DFT results

Q: What does rev-vdW-DF2 give for CdAsI (space group #11) (under biaxial strain of +3% in the (001) plane)?
A: The electronic density of states near the Fermi level (within about 0.2 eV) is 0.223 states/eV per atom.

Q: What does SCAN give for SbAl₂B₂As₅ (space group #160)?
A: The electronic density of states near the Fermi level (within about 0.2 eV) is 0.374 states/eV per atom.

Q: What does r2SCAN give for Si₄C₃Ge (space group #6) (applied [100]–[010] shear of +3.6%)?
A: The electronic density of states near the Fermi level (within about 0.2 eV) is 0.093 states/eV per atom, the strain energy per atom is 5.369 meV per atom and the stress in shear is 3.795 GPa.

Q: What does r2SCAN+D3(BJ) give for Nb₃TeS₅ (space group #157) (fixed Zr₃TeS₅ cell)?
A: The electronic density of states near the Fermi level (within about 0.2 eV) is 0.841 states/eV per atom.